Simulation summary

When the (0 0 1) Ruddlesden-Popper TiSr2O4 surface (I4/mmm) (18.8 Å slab) is calculated with DFT (PBEsol), the specific surface energy is 0.7 J m-2. When a neutral molybdenum monovacancy in Mo2WS6 (Cm) (36-atom host supercell, chemical potentials taken from the elemental phases) is calculated with PET-OMat-S (machine-learned potential) (remark: doubtful: it includes the strain energy of another functional's geometry), the energy of formation is 6.0 eV. We ran WC on B27-TiB and found that its density of states N(E) averaged over approximately EF ± 0.4 eV is 0.554 states/eV per atom. When AlAg3Mg4 (P4/mmm) is calculated with r2SCAN+rVV10, the density of states N(E) averaged over approximately EF ± 0.4 eV is 0.281 states/eV per atom. We ran r2SCAN+SOC on the (1 0 1) Zn5Pd4Hf surface (P4/mmm) (12.1 Å slab) and found that its work function Φ is 4.3 eV. When cadmium on the boron site in LiBC (P63/mmc) (sublattice concentration 1/18) is calculated with r2SCAN meta-GGA (remark: doubtful: two programs disagree under PBEsol), the c-axis length is 7.049 Å, the average bond length at the dopant site (3 nearest neighbors) is 2.060 Å and the ΔV/V (per-atom volumes) is 4.318 %. When Al4RhCoIr (Amm2) is calculated with WC, the density of states N(E) averaged over approximately EF ± 0.4 eV is 0.422 states/eV per atom. We ran N12 on Sr4O3 (P-43m) and found that its volume is 26 Å^3/atom.